First-principles data

[r2SCAN] monoclinic Ti₃VPd₈ [C2/m]: mean V–neighbor distance (12 nearest neighbors) = 2.754 angstrom, mean Ti–neighbor distance (12 nearest neighbors) = 2.768 angstrom